First-principles data

| formula | space group | method | bulk modulus [GPa] |
|---|---|---|---|
| ScLuO3 | P3m1 | PBEsol | 171 |
| CsCl-type NiMn | - | PBE | 148 |